crystal  symmetry  system  method  result
AlYScN3  P-3m1, trigonal  constrained to the ScInAlN3 lattice  hybrid DFT (HSE06)  calculated band gap 1.07 eV
IrTaSi  F-43m, cubic  uniaxially strained by -3% along [111]  DSH  calculated E_g (direct) 1.769 eV
ordered Zr2In0.5Ga0.5  I422, tetragonal  -  DFT (PBEsol)  second-order elastic constant C33 174.6 GPa; second-order elastic constant C44 74.54 GPa; Drude ħω_p (rms average over x, y and z) 3.707 eV; Drude plasma frequency for light polarized in the basal plane 3.269 eV; free-carrier plasma energy in the c direction 4.454 eV; ⟨ρλ⟩ (orientational average) 13.50 10⁻¹⁶ Ω m²
TaCa2CsO5  Immm, orthorhombic  -  hybrid DFT (HSE06)  volume 15.0 Å³/atom
PbNaCsF6  P312, trigonal  -  DFT (PBEsol)  low-frequency dielectric constant 5.2
Ag2ScBO4  I-4  -  AM05  calculated E_g (direct) 1.378 eV
BaHgIn3  I-4m2  -  HISS  calculated band gap 0.00 eV
BeRbK3P2  R3m, rhombohedral  -  r²SCAN+D3(BJ)  low-frequency dielectric constant 7.6